Simulation summary

According to r2SCAN+rVV10//rev-vdW-DF2, the elementary step NH3(ads) + O(ads) → NH2(ads) + OH(ads) on the Si-terminated (110) surface of Mo5Si3 (remark: the same calculation in rev-vdW-DF2 missed its lab check; the barrier may be too low, as DFT didn't follow the whole path) has an activation barrier from the separately adsorbed reactants of 0.91 eV.

According to r2SCAN+rVV10//rev-vdW-DF2, the reaction Ir(MeCp)(chd)* + O* → Ir(cyclo[C(CH2)CHCHCHCH])(chd)* + OH* on Ir(100) (chd: 1,3-cyclohexadiene) (remark: the same calculation in rev-vdW-DF2 missed its lab check; an adsorbate's ring lies on the surface, and has nearly left its metal) has an activation barrier from the separately adsorbed reactants of 0.95 eV.